[DFT (r2SCAN)] hexagonal palladium silicide (space group P-62m), Zr solute, rich limits set by the pure elements or spontaneous vacancies, ignoring other compounds (remark: this method missed its lab check; this route is in doubt): equilibrium activation energy Q for diffusion via Pd vacancies in the Pd-rich limit, measured from its lowest-energy site = 4.15 eV, activation energy for Pd-vacancy-mediated diffusion at equilibrium under Si-rich conditions, referenced to the most stable site = 1.80 eV